Q: What does r2SCAN shifted to the HSE06 gap give for F5LiRh (space group C2/c, no. 15)?
A: The calculated offset of the absorption onset above the band gap is 0.02 eV, the photon energy hν at the 10 per micron onset of direct absorption is 3.87 eV, the direct absorption coefficient at 589 nm is 0.00 per μm and the theoretical maximum power conversion efficiency of a 0.5 μm thick solar cell from direct absorption is 11.3 %.